First-principles data

Pb2Cd2Ba in I4/mmm | r²SCAN+rVV10 | volumetric mass density: 8.34 g cm⁻³ | formation energy ΔEcp relative to the most competing phases: 34 meV atom⁻¹ | atomization energy per atom: 2.60 eV/atom | Fermi-level density of states: 0.52 per eV per atom
CdAgAsO4 in Fdd2 | r²SCAN | volumetric mass density: 6.25 g cm⁻³ | formation energy ΔEcp relative to the most competing phases: -13 meV atom⁻¹ | atomization energy per atom: 3.78 eV/atom
BiZnCaSrAs in Pnma | HSE06 | volumetric mass density: 5.64 g cm⁻³ | formation energy ΔEcp relative to the most competing phases: 19 meV atom⁻¹
ZrCl4 in I4/mmm | r²SCAN+rVV10 | volumetric mass density: 2.96 g cm⁻³ | atomization energy per atom: 4.28 eV/atom; vs experimental value: ZrCl4 (P2/c): cohesive energy 4.28 eV per atom (heats of formation); ZrCl4 (phase not stated): density 2.8 g/cm³ (monoclinic)
BaB2S4 in I422 | r²SCAN | volumetric mass density: 3.16 g cm⁻³ | formation energy ΔEcp relative to the most competing phases: 31 meV atom⁻¹ | atomization energy per atom: 4.87 eV/atom
Cs2AlBS4 in Pmmn | r²SCAN+rVV10 | volumetric mass density: 3.22 g cm⁻³ | atomization energy per atom: 4.25 eV/atom
LiZnGaS2 in R3m | r²SCAN | volumetric mass density: 3.70 g cm⁻³
tetradymite (Bi2Te2S) in R-3m | r²SCAN+rVV10 | volumetric mass density: 7.33 g cm⁻³ | formation energy ΔEcp relative to the most competing phases: -11 meV atom⁻¹ | atomization energy per atom: 2.98 eV/atom; vs experimental value: density 7.3 g/cm³ (tetradymite, natural mineral)
AgLi2Sb in F-43m | r²SCAN+rVV10 | volumetric mass density: 5.67 g cm⁻³ | formation energy ΔEcp relative to the most competing phases: 2 meV atom⁻¹ | atomization energy per atom: 2.79 eV/atom
ThNa2P2 in P-3m1 | r²SCAN | volumetric mass density: 4.59 g cm⁻³ | formation energy ΔEcp relative to the most competing phases: -38 meV atom⁻¹ | atomization energy per atom: 4.02 eV/atom
AuNaS in Cmcm | r²SCAN+rVV10 | volumetric mass density: 6.24 g cm⁻³ | formation energy ΔEcp relative to the most competing phases: 31 meV atom⁻¹ | atomization energy per atom: 3.39 eV/atom
Ni2MgY2 in P4/mbm | r²SCAN | volumetric mass density: 5.25 g cm⁻³ | formation energy ΔEcp relative to the most competing phases: 5 meV atom⁻¹ | atomization energy per atom: 4.17 eV/atom | Fermi-level density of states: 0.72 per eV per atom